First-principles data

Within MACE-MPA-0+D3(BJ) (machine-learned potential), a neutral missing O atom (V_O) (site 2 of 8) in monoclinic GeHfO₈Sn₂ [Pm] (24-atom supercell, referenced to the pure elements) is found to have a formation energy of 4.29 eV.